Q: What does r2SCAN give for BaCu₂Se₄Si (I222) (+1.6% axial strain in the [100] direction)?
A: The E_strain is 1.342 meV/atom and the axial stress under uniaxial loading (tensile positive) is 1.029 GPa.

Task: estimate the PBEsol result for MnO₈PbSb₂ (Cmmm).
Answer: cell volume per atom 12.6 Å3/atom